First-principles data

With r2SCAN+rVV10, we obtain for a NdSe(100) [Fm-3m]/TaO2(100) [P42/mnm] junction a work of separation of 1.24 J/m², a shortest distance across of 2.27 Å and a contact potential of -2.00 eV.
With r2SCAN+rVV10, we obtain for Pbcn MgTe2O5(010) on R3m InSe(0001) a work of separation of 0.25 J/m², a shortest distance across of 3.04 Å and an interface dipole of 0.23 eV.
Calculations on an YTaO4(001) [P2/c]/HfZrO4(10-2) [P21] [ferroelectric hafnia (210)] junction with r2SCAN+rVV10 yield a work of separation of 1.77 J/m², a shortest distance across of 2.10 Å and an interface dipole of 0.03 eV.
Calculations on a SnSe2(0001) [P-3m1]/GaN(111)A [F-43m] junction with r2SCAN+rVV10 yield a work of separation of 0.76 J/m², a shortest distance across of 1.80 Å and an interface dipole of 0.43 eV.